DFT results

## rhombohedral copper antimony ditelluride (R-3m, #166)
PBE+D3(BJ) results
DOS near EF (about ±0.2 eV): 0.335 states/eV per atom
average Fermi velocity: 8.487 10⁵ m/s